{"formula": "amorphous InGaZnO4 of low density (5.53 g/cm³)", "case": "H on metal at an O vacancy holding one H (charge -1; with two electrons trapped on metals)", "xc": "r²SCAN", "remark": "such values missed their lab check, which had only other elements; a learned potential made the glass; some sites may ionize in a larger cell; some sites aren't minima in HSE06; some sites include a lasting rearrangement of the glass; most sites are probably less stable than at charge +1", "size of the quadrupole coupling C_Q of ²H (mean over the 5 sites where it's bonded to 1 In and 1 Ga) [MHz]": 0.068}